Calculated properties

* SrSnTeO6 [P312], Sn vacancy, in the growth that favours it most: r2SCAN with HSE06 band edges formation energy E_f of the defect with charge +1 for a Fermi level at the top of the valence band 5.23 eV, formation energy E_f of the defect with charge 0 for a Fermi level at the top of the valence band 6.95 eV, formation energy E_f of the defect with charge -1 for a Fermi level at the top of the valence band 9.57 eV, formation energy E_f of the defect with charge -2 for a Fermi level at the top of the valence band 12.62 eV, formation energy E_f of the defect with charge -3 for a Fermi level at the top of the valence band 15.81 eV, formation energy E_f of the defect with charge -4 for a Fermi level at the top of the valence band 20.34 eV
* Sb4Se3S3 [Pmc21], (010) surface, ending in S over Sb, Se, Se and Sb: r2SCAN+rVV10 isotropic part of the surface stress tensor (positive for tension) 0.7 N/m
* orthorhombic inverse perovskite Sr3SiO, B_Si defect: HSE06 E(+/0) - E_VBM 0.03 eV, E_CBM - E(+/0) 0.68 eV, E(0/-) - E_VBM 0.33 eV, E_CBM - E(0/-) 0.37 eV
* triclinic Pb4Zr3TiO12 (PZT 75/25) [P1], H_i defect, Δμ at the growth limit of lowest defect ΔHf: r2SCAN with HSE06 band edges formation energy E_f of the defect with charge +1 for a Fermi level at the top of the valence band -1.34 eV, formation energy E_f of the defect with charge -1 for a Fermi level at the top of the valence band 4.97 eV
* V0.222Cr0.778Si2 [P6222], statistically disordered mixed crystal: r2SCAN heat of formation -0.29 eV atom⁻¹
* orthorhombic IrF4 (iridium tetrafluoride) [Fdd2], neutral V_F defect, F-rich growth, Wyckoff site 16b at x = 0.12, y = 0.42, z = 0.72: r2SCAN energy of formation with atoms fixed at their unrelaxed positions 3.40 eV, total moment difference (final − initial) 1 Bohr magnetons
* YPd2Al [P63/mmc], (10-11) surface, ending in half a plane of Al over Y: r2SCAN isotropic part of the surface stress tensor (positive for tension) 0.8 N/m
* orthorhombic NaLaGa4S8 [Fddd], Zr_La defect, on the 8a site, fractional coordinates 0.12, 0.12, 0.12: r2SCAN with HSE06 band edges unpaired-electron count n_unp at a net charge of +1 0.00, unpaired-electron count n_unp at a net charge of 0 1
* orthorhombic barium disilicide [Pnma], Ga_Si defect, Wyckoff 4c, x = 0.41, y = 0.25, z = 0.59, in the chemical potential limit that most favors the defect: r2SCAN with HSE06 band edges defect formation energy at mid-gap 0.76 eV
* rhombohedral SnSb2Te4 [R-3m], neutral V_Sn defect, Sn-rich limit: r2SCAN+rVV10 defect formation enthalpy ΔHf 0.36 eV
* monoclinic Zn2Sn2As3N [C2], Al_Sn defect: HSE06 E(0/-) - E_VBM 0.01 eV, E_CBM - E(0/-) 0.27 eV
* tetragonal MgFeAlO4 [P4122], (110) surface, terminated by half a layer of Mg over FeAlO3: r2SCAN+U γ_surf 1.48 J m-2
* orthorhombic TbVO3, (100) surface, terminated by 2 O over Tb, from the bulk band edges: HSE06 (remark: 4f levels left out) ionization potential (IP) 4.94 eV
* tetragonal YRhPtSi2 [P4/nmm], (001) surface, terminated by Y over Si and, on the other side, terminated by Pt over 2 Si: r2SCAN averaged surface energy E_surf 1.94 J m-2, average tensile surface stress (τ11 + τ22)/2 1.6 N/m
* orpiment (arsenic(III) sulfide), Ge_As defect, on the 4e position, fractional coordinates 0.38, 0.18, 0.01: r2SCAN+rVV10 with HSE06 band edges E(0/-) - E_VBM 1.09 eV, E_CBM - E(0/-) 1.63 eV
* YMgInTe3 [Cmcm], (130) surface, ending in Mg over In: r2SCAN+rVV10 isotropic part of the surface stress tensor (positive for tension) 0.2 N/m